DFT results

Nb incorporated on the La sublattice in A-La2O3 was studied in DD-RSH-CAM (remark: less sure for a partly filled d or f shell; r2SCAN misplaces the host's 4f levels; the host's gap may be too wide), where its transition level above valence band (+2/+1) equals 4.50 eV, its transition level below conduction band (+2/+1) equals 1.78 eV, its transition level above valence band (+1/-1) equals 4.95 eV, its transition level below conduction band (+1/-1) equals 1.33 eV, its transition level above valence band (-1/-2) equals 5.84 eV and its transition level below conduction band (-1/-2) equals 0.44 eV.

Within B2GP-PLYP-D3(BJ)//ωB97X-D3(BJ), dissociative electron capture by gaseous TaO2H to give TaO2⁻ and atomic hydrogen (remark: not checked against measurements) is found to have a thermochemical threshold energy at 0 K of 0.78 eV.